Simulation summary

Formula & System & Functional & Remark & Result \\
\hline
isolated slab with 2 metal-atom layers built from bulk ferroelectric Pca21 Hf$_{0.5}$Zr$_{0.5}$O$_2$ in the (001) orientation & P along c, Hf and Zr ordered on alternate planes, F⁻ adsorption on the positive side and F-for-O substitution on the negative side, 1 of each per 26 Å² & r2SCAN+rVV10 & not checked against measurements; it may have no barrier to the lower form; only metastable & mean cation Bader charge Q$_B$ in cation layer 1 from the positively polarised surface 2.62 e; mean cation Bader charge Q$_B$ in cation layer 2 from the positively polarised surface 2.64 e \\
a free-standing (011) film of 3 cation layers cut from non-polar orthorhombic (Pbcn) ZrO2 & indexed on a 5.0 × 5.6 × 5.2 Å cell, bare & r2SCAN+rVV10 & not checked against measurements; the Pbcn crystal isn't quite a minimum; the film left that phase as it relaxed, and what it became depends on the search & mean cation q$_{Bader}$ (cation layer 1 from the surface, two-face average) 2.56 e; mean cation q$_{Bader}$ (cation layer 2 from the surface, two-face average) 2.64 e \\
free-standing HfO$_2$(111) (cubic P$\bar{4}$3m parent phase, thickness of 5 cation layers) & 44 Å² surface cell, 1 HF added to each of the top and bottom faces & r2SCAN+rVV10 & not checked against measurements; the film left that phase as it relaxed, and what it became depends on the search & mean cation q$_{Bader}$ (cation layer 1 from the surface, two-face average) 2.67 e; mean cation q$_{Bader}$ (cation layer 2 from the surface, two-face average) 2.68 e; mean cation q$_{Bader}$ (cation layer 3 from the surface, two-face average) 2.68 e \\